r²SCAN run on missing In atom with H added, near the boundary of amorphous Al2O3 on amorphous In3GaZn2O8, within non-crystalline In3GaZn2O8, 2.3 Å from interface no. 1 (remark: one site in one model; one charge is only metastable; the glass itself may hold the carrier; the passivant doesn't stay bonded at the defect; the defect moves or rebonds away from this site; the same calculation in HSE06 missed its lab check) finished: (+2/+1) charge transition level above the VBM of amorphous In3GaZn2O8 = -0.22 eV
TASK run on an O vacancy near the interface of amorphous HfO2 on amorphous In3GaZn2O8, 2.0 Å into the amorphous HfO2 from interface 1, at a site bonded to 2 Hf + 1 Zn (remark: one site in one model; a metastable level in HSE06; the carrier is trapped on other atoms nearby; not converged with the cell's size; the same calculation in HSE06 missed its lab check) finished: (+1/0) charge transition level above the VBM of amorphous In3GaZn2O8 = 1.81 eV